HSE06 predicts that oxygen-vacancy–sulfur complex near the amorphous SiO2/amorphous InGaZnO4 interface (model no. 2) (1.2 angstroms inside the InGaZnO4 (amorphous) from interface 1) (remark: one site in one model; the defect moves or rebonds away from this site; a nearby site is lower; a lower structure may be missing; includes a wider rearrangement of the stack; not checked against measurements) has an E_b(S) at E_F = E_C of a-InGaZnO4 (vs. free S atom, E_b > 0 means bound) of 4.50 eV.
r2SCAN predicts that O vacancy with added S near the amorphous Al2O3/amorphous InGaZnO4 interface (0.7 angstroms inside the InGaZnO4 (amorphous) from interface 2) (remark: one site in one model; a lower structure may be missing; not checked against measurements) has an E_b(S) at E_F = E_C of a-InGaZnO4 (vs. free S atom, E_b > 0 means bound) of 3.87 eV.
HSE06 predicts that O vacancy with added S near the amorphous HfO2/amorphous In2O3 interface (2.0 angstroms inside the HfO2 (amorphous) from interface 1) (remark: one site in one model; a lower structure may be missing; not checked against measurements) has an energy required to remove the S atom to a free atom, with the Fermi level at the VBM of amorphous In2O3 of 6.50 eV and a S binding energy with E_F at midgap of a-In2O3 (free-atom reference, positive = bound) of 4.46 eV.